Calculated properties

With GGA-PBE, we obtain for cerium vanadate (I4$_1$/amd) ((100) in-plane biaxial strain of -0.8%) a maximum local spin moment of 0.758 Bohr magnetons, an E$_{strained}$ − E$_{unstrained}$ of 1.870 meV per atom and an average of the two in-plane principal stresses (tension taken as positive) of -2.293 GPa.